DFT results

vdW-DF2 gives Pt₉CuZn₂ intermetallic [P4/mmm, #123] (remark: doubtful: it includes the strain energy of another functional's geometry) an enthalpy of formation of -0.07 eV atom⁻¹.
LDA gives PtNi₃Cu₂Al₄ intermetallic [P3m1, #156] (remark: doubtful: it includes the strain energy of another functional's geometry) an enthalpy of formation of -0.42 eV atom⁻¹.
SevenNet-l3i5 (machine-learned potential) gives the (110) surface plane of B2 ScZn [Pm3̄m, #221] (9.3 Å thick film) a surface energy γ of 0.85 J/m².
MACE-MPA-0 (machine-learned potential) gives a neutral H interstitial in hcp Cd [P63/mmc] (36-atom cell, from the pure elements) a defect formation enthalpy ΔH_f of 0.73 eV.